Pt6AuCu5 (Immm), (001) surface, 11.6 Å film
functional: DFT (PBEsol)
theoretical VBM–CBM gap: 0.0 eV